Compound & Case & Method & Remark & Result \\
\hline
Al(CH3CH(CH2)CH3)2(acac) adsorbed on Al/Cu-terminated θ-CuAl2(101) & acac: acetylacetonate & optB88-vdW//rev-vdW-DF2 & the same calculation in rev-vdW-DF2 missed its lab check & adsorption energy, with more negative values meaning stronger binding -1.40 eV; formation energy referenced to solid Al and gas-phase CH$_4$, H$_2$O and H$_2$ 6.73 eV \\
H$_2$O on the hfac-covered Rh(211) surface (1.7 hfac nm⁻²) & 1.78 nm² cell, hfac: hexafluoroacetylacetonate & r2SCAN+rVV10//rev-vdW-DF2 & the same calculation in rev-vdW-DF2 missed its lab check on clean surfaces; the layer rearranges into a lower form than its reference; the search may have missed a lower arrangement of the layer; the slab's lower magnetic state isn't used & adsorption energy, with more negative values meaning stronger binding -1.21 eV \\
CoCp2 adsorbed on bare monoclinic HfO2(001) & coverage 0.95 per nm², intact & rev-vdW-DF2//r2SCAN+rVV10 & not checked against measurements; partly dissociated, with a bond stretched by over 18%; the surface is metastable, as it has a lower form; a bond of the surface opens & E$_{ad}$ (negative values indicate attraction to the surface) -0.62 eV \\
SiH$_2$I$_2$(ads) on Si-terminated t-MoSi$_2$(112) (Cl precoverage = 8.1 nm⁻²) & 1.24 nm² cell & r2SCAN+rVV10//rev-vdW-DF2 & the same calculation in rev-vdW-DF2 missed its lab check on clean surfaces; the surface itself rearranges; the layer has a lower arrangement that the search missed; may include a further rebuilding of the surface & adsorption energy, with more negative values meaning stronger binding -0.48 eV; ΔE$_{ads}$ relative to the clean surface (positive = weaker adsorption) 0.16 eV \\